## cubic ordered NaIn0.5Ga0.5 (F-43m, cubic)
r²SCAN results
ΔE_f: -0.17 eV per atom

## Pd5Br2Cl8 (C2/m)
r2SCAN+rVV10 results
ΔE_f: -0.62 eV per atom

## tetragonal In1 Li1 O2 (I41/amd, tetragonal)
PBE0 results
ΔE_f: -1.79 eV per atom

## monoclinic Li2 O8 Sn1 V3 (Cc, monoclinic)
r2SCAN+U results
ΔE_f: -2.38 eV per atom

## HoPdSb (F-43m)
r²SCAN results
ΔE_f: -1.25 eV per atom

## rhombohedral Be4 C9 Sc2 W5 (R-3m, rhombohedral)
r²SCAN results
ΔE_f: -0.19 eV per atom

## tetragonal Ca1 Li2 P3 Ru3 (P4/nmm, tetragonal)
GGA-PBEsol results
ΔE_f: -0.80 eV per atom

## monoclinic Al8 Mo3 (C2/m, monoclinic)
r²SCAN results
ΔE_f: -0.37 eV per atom

## monoclinic Br2 Ca1 La1 P1 (P21/m, monoclinic), no spin
r2SCAN+rVV10 results
ΔE_f: -2.04 eV per atom

## monoclinic Cu1 F1 H1 O1 (Pc, monoclinic)
r²SCAN results
ΔE_f: -1.28 eV per atom

## C15 LaPt2 (Fd-3m)
r²SCAN results
ΔE_f: -1.16 eV per atom

## cubic Co2 Sb1 Zr1 (Fm-3m, cubic)
r²SCAN results
ΔE_f: -0.28 eV per atom

## monoclinic Cu1 Gd3 O6 (C2/m, monoclinic)
r²SCAN results
ΔE_f: -2.93 eV per atom

## rhombohedral Ba2 Cr1 Mn1 O6 (R-3m, rhombohedral)
r²SCAN results
ΔE_f: -2.60 eV per atom

## triclinic Ge2 Sb1 Te2 (P1, triclinic)
vdW-DF3-opt2 results
ΔE_f: -0.05 eV per atom

## orthorhombic I1 O5 Rb3 (Cmcm, orthorhombic)
HSE results
ΔE_f: -1.08 eV per atom

## tetragonal Ba1 Cl6 Tc1 (I-4, tetragonal)
r2SCAN+rVV10 results
ΔE_f: -1.81 eV per atom

## trigonal Li2 O3 Si1 (P31, trigonal)
r²SCAN results
ΔE_f: -2.70 eV per atom
experiment: Li2 O3 Si1 (Cmc21): formation enthalpy -1648.5 kJ/mol (298 K)

## cubic Ca1 Ni1 Sn1 (P213, cubic)
r²SCAN results
ΔE_f: -0.40 eV per atom

## MgVS2 (R-3m)
HSE results
ΔE_f: -1.57 eV per atom

## Sr4Sn3VO12 (P21/c)
r2SCAN+U results
ΔE_f: -2.65 eV per atom

## cubic Ca1 Cl6 Ra2 (Fm-3m, cubic)
r2SCAN+rVV10 results
ΔE_f: -2.81 eV per atom

## wurtzite-derived orthorhombic ZnSnN2 (Pna21, orthorhombic)
r2SCAN+rVV10 results
ΔE_f: -0.15 eV per atom

## monoclinic Au3 I7 Rb4 (C2/m, monoclinic)
GGA-PBE results
ΔE_f: -0.88 eV per atom

## hexagonal Be2 N2 Zn1 (P63mc, hexagonal)
r2SCANh results
ΔE_f: -0.79 eV per atom

## triclinic Au1 Cr1 F6 (P-1, triclinic)
r2SCAN+U results
ΔE_f: -2.01 eV per atom

## monoclinic F1 O6 U3 (C2/m, monoclinic)
r²SCAN results
ΔE_f: -3.64 eV per atom

## orthorhombic N3 Sr3 V1 (Cmcm, orthorhombic)
r2SCAN+rVV10 results
ΔE_f: -1.15 eV per atom

## hexagonal BaTiO3
r²SCAN results
ΔE_f: -3.40 eV per atom
experiment: BaTiO3 (P4mm): formation enthalpy -1659.8 kJ/mol (298 K)

## tetragonal Bi1 Ca1 Cl1 O2 (I4mm, tetragonal)
HSE06+D3 results
ΔE_f: -2.14 eV per atom

## tetragonal Ge2 Mg1 Nd2 (P4/mbm, tetragonal)
GGA-PBE results
ΔE_f: -0.76 eV per atom

## triclinic Cl7 Cu1 Sc1 W1 (P-1, triclinic)
r2SCAN+rVV10 results
ΔE_f: -1.52 eV per atom